Calculated properties

[PBEsol] Mn3Fe2Co, (010) slab, film thickness ~8 Å, plane indexed on the ordered lattice, Ni replacing the outermost Mn atoms (remark: doubtful): vacuum work function = 4.92 eV
[HSE12s] PtCu2 (001) in I4_1/amd, No. 141, 22.3 Å thick film: vacuum work function = 5.26 eV
[HSE12s] CrNbCN (11-20) in R3m, No. 160, 4.6 Å thick film (remark: doubtful): vacuum work function = 4.12 eV
[HSEsol+SOC] TaPt2Ni (100) in Pmmn, No. 59, 8.8 Å thick film: vacuum work function = 5.10 eV
[r²SCAN+SOC] TaIrZn2 (110) in F-43m, No. 216, 8.7 Å thick film: vacuum work function = 4.66 eV
[r2SCAN] Ni6In2SnSb in P-6m2, (11-20) surface, 6.2 Å film: vacuum work function = 4.61 eV
[vdW-DF] LaScRhSi2 (100) in I-4m2, No. 119, 4.2 Å thick film: vacuum work function = 2.10 eV
[r2SCAN] ScZr4N5 (110) in I4/m, No. 87, 15.2 Å thick film: vacuum work function = 2.18 eV
[optB88-vdW] Fe4ZnGa (010) in C2/m, No. 12, 4.0 Å thick film: vacuum work function = 4.51 eV
[LDA] ZrPtGe (001) in Pnma, No. 62, 3.8 Å thick film: vacuum work function = 4.00 eV
[r²SCAN+SOC] HT-TiPtGe in Pnma, (010) surface, 5.8 Å film: vacuum work function = 4.56 eV
[BEEF-vdW] TiRuFeAl (110) in F-43m, No. 216, 6.3 Å thick film: vacuum work function = 4.70 eV
[v2-sregTM] Ba2Au (110) in Fd-3m, No. 227, 11.6 Å thick film: vacuum work function = 2.50 eV
[r2SCAN] Co4PtNi2 in R3m, (11-20) surface, 3.8 Å film: vacuum work function = 4.55 eV
[r2SCAN] SrHgO2 in R-3m, (10-10) surface, 11.0 Å film: vacuum work function = 3.81 eV
[MS0] Y3Cu2 in Cmmm, (100) surface, 8.9 Å film: vacuum work function = 3.13 eV